DFT results

Crystal & Symmetry & System & Method & Net magnetic moment [μB/atom] \\
\hline
La2 Mn1 O6 Sn1 & Fm-3m, #225 & at 10 GPa & HSE06 & 0.50 \\